DFT results

Formula  Space group  Case  Theory  Remark  Result  experimental value
orthorhombic O4SiZr  Cmmm  -  MACE-MPA-0 (machine-learned potential)  -  energy of formation -2.97 eV per atom  O4SiZr (phase not stated): formation enthalpy = -2034.7 kJ/mol (298 K)
orthorhombic B4NbZr2  Immm  same cell size and shape as Ti2NbB4  DFT (r2SCAN)  -  density of states within about 0.2 eV of the Fermi level 0.322 states/eV per atom  -
cubic CrIr3  Pm-3m  uniaxial strain ∥ [111]: +0.75%  WC  -  net moment 0.28 μB per atom  -
trigonal BiFS  P3m1  -  HSE06+D3  doubtful: it relaxed to a cell whose proportions differ from the given one's by over 8%  volume 21.5 Å³ per atom  -
fcc Ar  Fm-3m  biaxially strained by -0.8% in the (111) plane  HSE06+D3  -  lattice constant a 5.521 Å; density 1.577 g/cm³; mean distance to the nearest neighbour 3.887 Å; shortest distance from Ar to its first shell of neighbours 3.887 Å; longest distance from Ar to its first shell of neighbours 3.922 Å; strain normal to the (111) plane 0.538 %  unstrained Ar (fcc, Fm-3m): a = 5.31 Å (4 K), density = 1.771 g/cm³ (0 K)
AuIn2  Pnma  -2% biaxial strain in the (001) plane  DFT (r2SCAN)  -  lattice constant a 7.371 Å; lattice constant b 4.090 Å; lattice constant c 8.882 Å; density 10.58 g/cm³; mean distance to the nearest neighbour 2.843 Å; shortest distance from Au to its first shell of neighbours 2.756 Å  unstrained AuIn2 (Fm-3m): density = 10.3 g/cm³
Ti3MoCo2Si2Ge  Pm  -  DFT (r2SCAN)  -  density of states within about 0.4 eV of the Fermi level 0.535 states/eV per atom  -
hexagonal Pd2Si  -  biaxially strained by -3% in the (11-20) plane  DFT (r2SCAN)  -  computed band gap 0.00 eV  unstrained Pd2Si (P-62m): band gap = 0 eV (a metal, no gap)
trigonal Mn4TiV  P-3m1  -  DFT-PBEsol  -  density of states within about 0.4 eV of the Fermi level 1.404 states/eV per atom  -
FeB-type BMn  Pnma  uniaxial strain ∥ [010]: +0.75%  PBEsol+DMFT  -  largest lasting moment of a d shell in the paramagnet 1.145 μB; largest instantaneous moment of a d shell 2.177 μB; mass enhancement of the quasiparticles 2.926  -
triclinic Rb2S4SeTe  P1  uniaxial strain ∥ [001]: -1.2%  HSE03+SOC  -  computed band gap 1.83 eV  -
orthorhombic Ni5Pd3  Cmmm  -  SevenNet-l3i5 (machine-learned potential)  -  shear modulus (Hill average) 61.47 GPa; Young's modulus (Hill average) 165.3 GPa; Poisson's ratio (Hill average) 0.345; longitudinal speed of sound in a polycrystal 5.113 km/s; transverse speed of sound in a polycrystal 2.487 km/s; elastic Debye temperature 355.7 K  -
rhombohedral Al3In2NP4  R3m  same cell size and shape as Ga2Al3NP4  hybrid DFT (HSE06)  -  computed band gap 0.60 eV  -
AgAuNiIn  P3m1  -  rev-vdW-DF2  -  energy of formation 0.11 eV per atom  -
triclinic C6H14N4O4S2  P-1  pressure: 2 GPa  PBE0-1/3  -  computed smallest direct gap 5.107 eV  -
Ag2Rh5  I4/mmm  -  PET-OMat-S (machine-learned potential)  without LO-TO splitting  top optical phonon 223 cm⁻¹  -